First-principles data

Q: What does r²SCAN give for the Heusler Fe2TiSn (100) surface (terminated by a half-occupied layer of Fe over TiSn)?
A: The displacement of surface iron atoms away from the middle of the slab is 0.06 Å.

Task: estimate the r²SCAN result for the YAlGeO5 (100) surface [Pbam] (terminated by a half-occupied layer of Al2O2 over 2 O).
Answer: displacement of surface aluminum atoms away from the middle of the slab -0.67 Å and displacement of surface oxygen atoms away from the middle of the slab -0.09 Å

Q: What does r²SCAN+U give for the (011) surface of BaLa2NiO5 [Immm] (ending in half a plane of Ba over O)?
A: The displacement of surface barium atoms away from the middle of the slab is -0.42 Å.

Task: estimate the r²SCAN result for the LaV3O9 (111) surface [P21/m] (terminated by a half-occupied layer of O over a half-occupied layer of O, a half-occupied layer of O and O).
Answer: displacement of surface oxygen atoms away from the middle of the slab 0.07 Å

Q: What does r²SCAN give for the RbIO3 (11-20) surface [R3m] (terminated by O over RbIO)?
A: The displacement of surface oxygen atoms away from the middle of the slab is -0.34 Å.

Q: What does r²SCAN give for the Rb2Pt(CN)4 (001) surface [Imma] (terminated by 2 N over a half-occupied layer of Rb and 2 C)?
A: The displacement of surface nitrogen atoms away from the middle of the slab is 0.01 Å.

Q: What does r²SCAN give for the (010) surface of CdBeS2 [Pmc21] (ending in S over Be)?
A: The displacement of surface sulfur atoms away from the middle of the slab is 0.07 Å.

Q: What does r²SCAN give for the Zr5Ge3 (10-10) surface [P63/mcm] (terminated by Ge over Zr)?
A: The displacement of surface germanium atoms away from the middle of the slab is -0.01 Å.

Q: What does r²SCAN give for the wolframite-type InVO4 (11-1) surface [P2/c] (terminated by 2 O over O)?
A: The displacement of surface oxygen atoms away from the middle of the slab is -0.01 Å.

Task: estimate the r²SCAN+rVV10 result for the (130) surface of BaYCuTe3 [Cmcm] (ending in Cu over Ba).
Answer: displacement of surface copper atoms away from the middle of the slab -0.64 Å

Q: What does r²SCAN give for the Sc3Ru3Ge2B (10-10) surface [P-62m] (terminated by Sc over Ge)?
A: The displacement of surface scandium atoms away from the middle of the slab is -0.13 Å.

Q: What does r²SCAN give for the BaLaPt2Zn2 (10-10) surface [P-3m1] (terminated by Zn (out of PtZn) over Pt (out of PtZn) and BaLa)?
A: The displacement of surface zinc atoms away from the middle of the slab is -0.15 Å.

Task: estimate the r²SCAN result for the (101) surface of Nb4NiP [P4/mcc] (ending in 2 Nb over NiP).
Answer: displacement of surface niobium atoms away from the middle of the slab -0.21 Å

Q: What does r²SCAN give for the BaMgF4 (110) surface [Cmc21] (terminated by F over Ba)?
A: The displacement of surface fluorine atoms away from the middle of the slab is -0.17 Å.

Q: What does r²SCAN+rVV10 give for the CaMg2Sb2 (0001) surface [P-3m1] (terminated by Mg over Sb)?
A: The displacement of surface magnesium atoms away from the middle of the slab is -0.23 Å.

Task: estimate the r²SCAN result for the K2PO3F (001) surface [Pnma] (terminated by O (out of OF) over F (out of OF), K, P, 2 O, K, K, 2 O, P, K, OF, OF and K).
Answer: displacement of surface oxygen atoms away from the middle of the slab -1.14 Å

Task: estimate the r²SCAN result for the Rh2TiAl (112) surface [I4/mmm] (terminated by Rh2TiAl over Rh2TiAl).
Answer: displacement of surface rhodium atoms away from the middle of the slab -0.17 Å, displacement of surface titanium atoms away from the middle of the slab -0.05 Å and displacement of surface aluminum atoms away from the middle of the slab 0.08 Å

Task: estimate the r²SCAN result for the Ni5O6 (131) surface [C2/m] (terminated by O over Ni5O4).
Answer: displacement of surface oxygen atoms away from the middle of the slab 0.04 Å

Task: estimate the r²SCAN result for the Ca3BiO6 (10-11) surface [R-3] (terminated by a half-occupied layer of Bi over CaO2).
Answer: displacement of surface bismuth atoms away from the middle of the slab -0.01 Å

Task: estimate the r²SCAN result for the BaPtO3 (10-10) surface [P63mc] (terminated by Ba over O).
Answer: displacement of surface barium atoms away from the middle of the slab -0.27 Å

Q: What does r²SCAN give for the MnFeSi2 (100) surface [P21] (terminated by FeSi over Si)?
A: The displacement of surface silicon atoms away from the middle of the slab is 0.05 Å and the displacement of surface iron atoms away from the middle of the slab is -0.14 Å.

Task: estimate the r²SCAN result for the LaPt2ZnSi (100) surface [P4/nmm] (terminated by LaPt2ZnSi over LaPt2ZnSi).
Answer: displacement of surface lanthanum atoms away from the middle of the slab -0.12 Å, displacement of surface zinc atoms away from the middle of the slab -0.07 Å and displacement of surface silicon atoms away from the middle of the slab 0.04 Å

Q: What does r²SCAN give for the In6SbO12 (21-34) surface [R-3] (terminated by InO3 (out of In4SbO6) over InO (out of InO3), 2 O (out of InO3), In3SbO3 (out of In4SbO6) and InO3)?
A: The displacement of surface oxygen atoms away from the middle of the slab is -0.05 Å and the displacement of surface indium atoms away from the middle of the slab is -0.32 Å.

Q: What does r²SCAN+rVV10 give for the KCd4As3 (0001) surface [R-3m] (terminated by a half-occupied layer of K over As)?
A: The displacement of surface potassium atoms away from the middle of the slab is -0.33 Å.

Q: What does r²SCAN give for the (100) surface of Ti3Cu3O [Fd-3m] (ending in half a plane of Cu2O2 over 2 Cu)?
A: The displacement of surface copper atoms away from the middle of the slab is -0.20 Å and the displacement of surface oxygen atoms away from the middle of the slab is -0.30 Å.

Q: What does r²SCAN give for the (001) surface of Ba6Bi2Te3O18 [Immm] (ending in 2 O over BiTeO2)?
A: The displacement of surface oxygen atoms away from the middle of the slab is -0.32 Å.

Q: What does r²SCAN give for the Cu3Sn (112) surface [I4/mmm] (terminated by Cu3Sn over Cu3Sn)?
A: The displacement of surface copper atoms away from the middle of the slab is -0.08 Å and the displacement of surface tin atoms away from the middle of the slab is 0.27 Å.

Task: estimate the r²SCAN+rVV10 result for the Sr4BiPO (110) surface [I4mm] (terminated by a half-occupied layer of Sr over Sr2BiPO).
Answer: displacement of surface strontium atoms away from the middle of the slab -0.28 Å

Q: What does r²SCAN give for the alpha-quartz GeO2 (10-10) surface (terminated by Ge over O)?
A: The displacement of surface germanium atoms away from the middle of the slab is -0.49 Å.

Q: What does r²SCAN give for the MgPt7Ge2 (101) surface [I4/mmm] (terminated by a half-occupied layer of Mg over Pt)?
A: The displacement of surface magnesium atoms away from the middle of the slab is -0.25 Å.

Q: What does r²SCAN+rVV10 give for the NbCl4 (20-1) surface [C2/m] (terminated by 3 Cl over Cl)?
A: The displacement of surface chlorine atoms away from the middle of the slab is 0.02 Å.

Task: estimate the r²SCAN result for the CuMg2AlSe4 (101) surface [I-42m] (terminated by a half-occupied layer of Cu over Se).
Answer: displacement of surface copper atoms away from the middle of the slab -1.10 Å